Crystal, Symmetry, Method, Result
AlCuLiPt4Zn(112) surface, P4/mmm, r²SCAN, non-dissociative H2O adsorption energy with the r2SCAN functional -0.64 eV
OZnZr3, Cmcm, r²SCAN, rigidity modulus 81 GPa; Young's modulus of elasticity 205 GPa
Sr2CuO3, Immm, "a search for hops corrected in HSE06 (with a learned potential, which alone relaxed some or all structures)", O vacancy migration barrier for 3D diffusion (HSE06) 2.21 eV
GeS2, P3221, r²SCAN+rVV10, net magnetization 0.0 μB per atom